DFT results

LAK on r2SCAN geometries run on amorphous GaZnO_x (Ga/Zn = 5/1), O atom (bonded to 3 Ga; 3.94 Å from the defect) at an O vacancy with one H 2.9 Å away (charge -1; as H on metal; the missing O was bonded to 3 Ga; the metals nearest to the vacant site are Ga at 1.5 Å, Ga at 1.6 Å, Ga at 2.1 Å, Ga at 3.1 Å and Ga at 3.5 Å) (remark: such values missed their lab check; a learned potential made the glass; metals trap two of the electrons) finished: nuclear quadrupole coupling constant C_Q of ¹⁷O = 5.38 MHz
LAK on r2SCAN geometries run on amorphous InGaO_x (In/Ga = 2/1), O atom (bonded to 3 In and 1 Ga; 2.75 Å from the defect) at interstitial H (charge -1; as H on metal; nearest metals In at 2.0 Å, In at 2.0 Å, Ga at 3.0 Å, Ga at 3.2 Å and In at 3.5 Å) (remark: such values missed their lab check; a learned potential made the glass; usually not the lowest form at this charge; includes a lasting rearrangement of the glass; the sign means little, as η is near 1) finished: nuclear quadrupole coupling constant C_Q of ¹⁷O = -2.46 MHz
r²SCAN run on amorphous InGaZnO_x (In/Ga/Zn molar ratio 2/1/3), O atom (bonded to 2 In and 2 Zn; 2.79 Å from the defect) at an O vacancy (charge +2; the missing O was bonded to 2 Ga and 2 Zn; nearest metals Ga at 1.9 Å, Zn at 2.4 Å, Ga at 2.4 Å, Zn at 2.5 Å and Zn at 3.6 Å) (remark: such values missed their lab check; a learned potential made the glass; includes a lasting rearrangement of the glass; the sign means little, as η is near 1) finished: nuclear quadrupole coupling constant C_Q of ¹⁷O = -1.53 MHz, asymmetry parameter of the nuclear quadrupole interaction = 0.98
HSE06 on r2SCAN geometries run on amorphous In-Ga-Zn oxide (In:Ga:Zn = 2:3:1), O atom (bonded to 1 In and 2 Zn; 3.13 Å from the defect) at interstitial H (charge -1; as a hydroxyl; nearest metals Ga at 2.3 Å, In at 2.7 Å, In at 2.8 Å, In at 3.1 Å and Ga at 3.2 Å) (remark: such values missed their lab check; a learned potential made the glass; it may ionize in a larger cell; metals trap two of the electrons, and in HSE06 such forms are almost never as stable as charge +1) finished: nuclear quadrupole coupling constant C_Q of ¹⁷O = 4.51 MHz